formula	space group	method	average spin moment per Fe atom including induced moments [μB]
CsFe(SO4)2	P-3m1	r²SCAN+U	5
Cu2FeGaO4	P-3m1	r²SCAN+U	5